Within DFT-r2SCAN, tetragonal NiBeSi (P4/nmm) is found to have a volume of 11.8 Å³/atom.
Li2CuGe (F-43m) was studied in DFT-r2SCAN, where its volume equals 12.9 Å³/atom.